First-principles data

Formula & Symmetry & System & Functional & Remark & Calculated widest DOS gap near the Fermi level E$_F$ [eV] \\
\hline
orthorhombic NaHCN$_2$ & Pbcm, No. 57 & Ga atom occupying a C lattice site (Ga$_{\mathrm{C}}$), substituted fraction x = 1/8 & LAK & doubtful & 2.058 \\